{"compound": "monoclinic ZrO2", "space_group": "P21/c", "system": "Au on Zr's site, charge -2, spin 1/2, about C1 symmetry, nucleus: Zr with 7 O at 2.07 to 2.30 Å, 3.05 Å from the atom with the most spin", "method": "r²SCAN on HSE06 geometries", "remark": "not checked against measurements", "e²qQ/h (⁹¹Zr) [MHz]": -20.4}
{"compound": "HZO", "space_group": "Pc", "system": "H_i-W_Hf complex, polar orthorhombic phase, Hf and Zr in alternate (001) planes, charge 0, spin 1/2, about C1 symmetry, nucleus: Zr with 7 O at 2.04 to 2.26 Å, 3.49 Å from the atom with the most spin", "method": "DD-PBE0 on HSE06 geometries", "remark": "not checked against measurements", "e²qQ/h (⁹¹Zr) [MHz]": 21.9}